DFT results

[PET-OMat-S (machine-learned potential)] rhombohedral ruthenium cobalt silicide Ru2Co3Si10 in R-3m: volume per atom = 13.8 Å³ per atom
[DFT-LDA] In3GaS4 in Pm: theoretical bandgap energy = 0.68 eV
[PBEsol+D3] orthorhombic AsIn3P2 in Imm2: longitudinal sound speed in the polycrystalline material = 4.513 km s⁻¹, transverse wave speed c_T in a polycrystalline solid = 2.400 km s⁻¹, Θ_D (elastic) = 268.5 K
[DFT (PBEsol)] monoclinic CoGe3Pd3Si in Pm: volume per atom = 14.7 Å³ per atom
[DFT (PBEsol)] monoclinic palladium cadmium arsenide Pd3Cd3As2 in Pm: mean radius of the first coordination shell around the arsenic site = 2.870 Å
[r2SCAN meta-GGA] CoCuSi2 in Pmn21 (remark: doubtful: it includes the strain energy of another functional's geometry): ΔH_f = -0.11 eV atom⁻¹
[DFT-LDA] rhombohedral strontium aluminum hafnium oxide SrAl2HfO6 in R32 (remark: doubtful: it includes the strain energy of another functional's geometry): ΔH_f = -3.40 eV atom⁻¹
[DFT (PBEsol)] orthorhombic BaF2 in Pnma: theoretical bandgap energy = 7.01 eV [expt.: BaF2 (phase not stated): band gap = 10.75 eV (4.2 K, direct, from n = 1, 2 exciton series extrapolation, exciton series in ε2)]
[SevenNet-l3i5 (machine-learned potential)] trigonal indium gallium aluminum nitride InGaAlN3 in P3m1: bulk modulus K = 155 GPa
[DFT (PBE)] rhombohedral ordered Cd0.5Zn0.5O in R3m, -1% biaxial strain in the (0001) plane (remark: without LO-TO splitting): highest-frequency Γ mode without LO–TO splitting = 522 cm⁻¹
[optB88-vdW] rhombohedral lanthanum lutetium aluminum oxide LaLuAl2O6 in R3 (remark: doubtful): hole eff. mass (directional harmonic avg.) = 1.718 m_e
[r2SCAN meta-GGA] monoclinic BaMgOSe in Pm: CBM effective mass = 0.45 m_e
[DFT (PBEsol)] rhombohedral sodium hafnium chloride Na2Hf3Cl8 in R3m, +3% biaxial strain in the (11-20) plane (remark: doubtful: the gap is so narrow that the bands may be inverted): hole eff. mass (directional harmonic avg.) = 1.607 m_e
[DFT (PBE)] cubic titanium niobium nitride Ti3NbN4 in Pm-3m: a = 4.299 Å, crystallographic density D_x = 6.113 g/cm^3, average nearest-neighbor distance ⟨d_NN⟩ = 2.150 Å
[DFT (PBE)] tetragonal ordered Ba0.5Ca0.5O in P4/mmm: volume per atom = 18.7 Å³ per atom
[GFN1-xTB (tight binding)] cubic CTi2, -0.5% biaxial strain in the (001) plane: ΔE vs. the undeformed cell = 0.395 meV per atom, ⟨σ_∥⟩ (tension positive) = -1.536 GPa
[r2SCAN meta-GGA] zinc-blende SbTi: electronic DOS in a window of about ±0.2 eV centered on the Fermi energy = 1.239 states/eV per atom, mean carrier speed at the Fermi energy = 2.362 10⁵ m/s, energy per atom referenced to the P63/mmc structure = 705.1 meV per atom
[DFT-LDA] monoclinic lithium silver chloride Li5AgCl6 in C2/m: volume per atom = 16.2 Å³ per atom
[DFT (PBEsol)] orthorhombic Na2O3Si in Cmc2_1, -1% biaxial strain in the (010) plane: CBM effective mass = 0.46 m_e
[AM05] rhombohedral yttrium gallium oxide YGaO3 in R32 (remark: doubtful): hole eff. mass (directional harmonic avg.) = 1.998 m_e
[DFT-LDA] tetragonal Cu2O4Si in I-42m: a = 5.083 Å, lattice parameter c = 5.776 Å, crystallographic density D_x = 4.877 g/cm^3, average nearest-neighbor distance ⟨d_NN⟩ = 1.721 Å
[r2SCAN meta-GGA] In2GaYN4 in Pm, at 6 GPa: longest Y bond length in the first coordination shell = 2.280 Å, relative volume change = -3.919 %
[HSE06@PBE] monoclinic O6Si2Sn in C2: theoretical bandgap energy = 5.22 eV
[DFT (PBEsol)] PbO, sheet: theoretical E_g (direct) = 2.636 eV